First-principles data

LAK on r2SCAN geometries predicts that a Zn atom (bonded to 4 O at 1.88 to 2.19 Å) in amorphous In-Ga-Zn-O (In:Ga:Zn = 1:1:4) (pristine, quenched model 4) (remark: such values missed their lab check; a learned potential made the glass) has a C_Q (e²qQ/h) of ⁶⁷Zn of -32.0 MHz.